| crystal | space group | system | theory | result |
|---|---|---|---|---|
| PbTiO3 | I4/mcm | - | DFT-PBE | maximum zone-centre phonon frequency ω_max of the modelled cell 758.6 cm^-1 |
| dyscrasite (Ag₃Sb) | Pmm2, orthorhombic | under biaxial strain of +1.5% in the (001) plane, other dimensions fixed | DFT-PBE | density of states within about 0.2 eV of the Fermi energy 0.310 states/eV per atom; ⟨vF⟩ 9.078 10⁵ m/s |
| In3PAs2 | P3m1 | - | PET-MAD-S 1.6 (machine-learned potential) | Hill-averaged shear modulus GH 25.65 GPa; Young's modulus (Voigt–Reuss–Hill average) 67.15 GPa; C11 98.86 GPa; C12 41.38 GPa; C13 35.09 GPa; C33 107.0 GPa |
| palladium ditelluride | P3̄m1, trigonal | - | r2SCAN+rVV10 | density of states within about 0.2 eV of the Fermi energy 0.450 states/eV per atom; ⟨vF⟩ 7.050 10⁵ m/s |
| ordered W₀.₇₅Mo₀.₂₅Si₂ | P2/m, monoclinic | - | DFT-PBE | V/N 14 Å³/atom |
| TiSiC₂ | P6₃mc, hexagonal | constrained to the HfSiC₂ lattice | PW91 | directionally averaged hole effective mass (harmonic mean) 1.113 m0 |
| NiKPS₄ | P4₂/mnm, tetragonal | under biaxial strain of +2% in the (001) plane | HSEsol | calculated direct band gap 2.878 eV |
| CuDyCs₂Cl₆ | Fm3̄m, cubic | - | DFT-PBEsol | unit cell dimension a 10.26 Å; density ρ 4.338 g/cc; nearest-neighbor distance averaged over all atoms 2.733 Å |
| InSc₂BN₄ | P3m1, trigonal | - | GW (G0W0@PBE) | calculated E_gap 1.7 eV |
| Al₂LaCsGe₂ | Pmm2, orthorhombic | - | SevenNet-0 (machine-learned potential) | enthalpy of formation -0.3 eV per atom |
| AlGaCu | Fmmm, orthorhombic | under biaxial strain of +3% in the (001) plane | DFT-PBEsol | V/N 15 Å³/atom |
| ordered Ba₀.₅Sr₀.₅HfO₃ | P4/mmm, tetragonal | under biaxial strain of +1.6% in the (001) plane | HSE06@PBE | calculated E_gap 5.3 eV |
| calcium metavanadate | C2/m, monoclinic | under an applied pressure of 6 GPa | DFT-PBE | V/N 12 Å³/atom |
| ordered W₀.₅Mo₀.₅Se₂ | P6̄m2, hexagonal | under biaxial strain of +1.6% in the (0001) plane | PBE+D3(BJ) | directionally averaged hole effective mass (harmonic mean) 0.788 m0; elastic strain energy 6.746 meV/atom; half-trace of the in-plane stress tensor (compression negative) 3.422 GPa |
| ordered AlP₀.₂₅As₀.₇₅ | Amm2, orthorhombic | under biaxial strain of +0.75% in the (001) plane | DFT-HSE06 | calculated direct band gap 2.068 eV |
| NiFeO₂ | P4/mmm, tetragonal | under biaxial strain of -2.25% in the (001) plane | DFT-PBE | V/N 10 Å³/atom |